Computed values

Compound	Space group	Theory	Result
orthorhombic Al2Sr3Ge2	Immm	r2SCAN meta-GGA	rms displacement u_rms of Ge along [100] at T = 298 K 0.084 Å; rms displacement of Ge along the b axis at 298 K 0.114 Å; u_rms,∥c(Ge, 298 K) 0.098 Å
orthorhombic SnSm2S5	Pbam	r2SCAN meta-GGA	rms displacement u_rms of S along [100] at T = 298 K 0.087 Å; rms displacement of S along the b axis at 298 K 0.086 Å; u_rms,∥c(S, 298 K) 0.081 Å
tarbuttite (zinc hydroxyphosphate)	-	r2SCAN meta-GGA	rms displacement u_rms of P along [100] at T = 298 K 0.075 Å; rms displacement of P along the b axis at 298 K 0.068 Å; u_rms,∥c(P, 298 K) 0.073 Å; rms displacement u_rms of O along [100] at T = 298 K 0.096 Å; rms displacement of O along the b axis at 298 K 0.088 Å; u_rms,∥c(O, 298 K) 0.095 Å
α-PbO2-type germanium dioxide	-	r2SCAN meta-GGA	rms displacement u_rms of Ge along [100] at T = 298 K 0.051 Å; rms displacement of Ge along the b axis at 298 K 0.050 Å; u_rms,∥c(Ge, 298 K) 0.047 Å; rms displacement u_rms of O along [100] at T = 298 K 0.061 Å; rms displacement of O along the b axis at 298 K 0.059 Å; u_rms,∥c(O, 298 K) 0.057 Å